Simulation summary

r2SCAN+rVV10 run on Na2CaThSe4 (space group P2/m) finished: absolute value of the nuclear quadrupole coupling constant of thorium = 1053 MHz, position of the highest-frequency peak in the thorium NQR spectrum = 286 MHz
r2SCAN+rVV10 run on Sr6Bi2AsI3 (space group C2/m) finished: volume per atom = 38.7 Å³/atom
DFT (r2SCAN) run on lead metagermanate (space group R-3) finished: E_hull = 0.0 meV/atom, cohesive energy = 4.69 eV/atom, calculated density = 6.35 g/cc, spin-orbit-corrected formation energy per atom = -1.586 eV/atom [expt.: PbGeO3 (phase not stated): density 6.54 g/cm³ (single crystal)]
DFT (r2SCAN) run on MgZnW2N4 (space group P-3m1) finished: mean atoms-in-molecules (AIM) charge on Mg = 1.71 e, mean atoms-in-molecules (AIM) charge on Zn = 1.20 e, mean atoms-in-molecules (AIM) charge on W = 1.82 e, mean atoms-in-molecules (AIM) charge on N = -1.64 e
DFT (r2SCAN) run on Ag5Sb (space group Cmmm) finished: Ag 4d orbital occupancy per atom = 9.9, centroid of the occupied Ag 4d PDOS (EF = 0) = -4.79 eV, Sb 5s orbital occupancy per atom = 1.8, centroid of the occupied Sb 5s PDOS (EF = 0) = -9.40 eV, Sb 5p orbital occupancy per atom = 3.9, centroid of the occupied Sb 5p PDOS (EF = 0) = -3.39 eV
r2SCAN+U+rVV10 run on KTiCl4 (space group C2/c) finished: absolute value of the nuclear quadrupole coupling constant of titanium = 45.4 MHz, position of the highest-frequency peak in the titanium NQR spectrum = 9.53 MHz
DFT (r2SCAN) run on Ta3W3Mo2 (space group Immm) finished: single-crystal elastic constant C11 = 446 GPa, single-crystal elastic constant C12 = 181 GPa, single-crystal elastic constant C13 = 170 GPa, single-crystal elastic constant C22 = 385 GPa, single-crystal elastic constant C23 = 213 GPa, single-crystal elastic constant C33 = 416 GPa
DFT (r2SCAN) run on CaPtZn3 (space group Cmcm) finished: imaginary part of the dielectric constant due to interband transitions at 3 eV = 5.1, imaginary part of the dielectric constant due to interband transitions at 5 eV = 4.8
DFT (r2SCAN) run on CaLu2O4 (space group Cmcm) finished: single-crystal elastic constant C44 = 91.1 GPa, single-crystal elastic constant C55 = 29.1 GPa, single-crystal elastic constant C66 = 76.1 GPa
DFT (r2SCAN) run on BaIrSn (space group P21/c) finished: volume per atom = 29.7 Å³/atom
DFT (r2SCAN) run on La6PdAg5 (space group Cmmm) finished: theoretical bandgap energy = 0.00 eV
DFT (r2SCAN) run on Pt4B (space group I41/amd) finished: partial DOS of Pt 5d states at EF per eV and Pt atom = 0.48, partial DOS of B 2p states at EF per eV and B atom = 0.097
DFT (r2SCAN) run on TiAgIn2 (space group P4/mmm) finished: (ρλ)_max (worst transport axis) = 21.9 ×10⁻¹⁶ Ω m²
DFT (r2SCAN) run on Ca6AgGa2 (space group P42/mnm) finished: electronic density of states at the Fermi level N(EF) = 0.33 per eV per atom
DFT (r2SCAN) run on gadolinium tungstate (space group Pbcn) finished: E_hull = 32 meV/atom, cohesive energy = 6.69 eV/atom, calculated density = 4.73 g/cc, spin-orbit-corrected formation energy per atom = -2.795 eV/atom [expt.: Gd2W3O12 (C2/c): density 7470 kg/m³, formation enthalpy -4607 kJ/mol, or -2.809 eV/atom (298 K)]
DFT (r2SCAN) run on Pt6SnBi (space group P4/mmm) finished: electric field gradient Vzz at Sn = -3.53 ×10²¹ V/m², Sn-site field-gradient asymmetry parameter = 0.00, electric field gradient Vzz at Bi = 11.4 ×10²¹ V/m², Bi-site field-gradient asymmetry parameter = 0.00, absolute value of the nuclear quadrupole coupling constant of bismuth = 116 MHz, position of the highest-frequency peak in the bismuth NQR spectrum = 19.3 MHz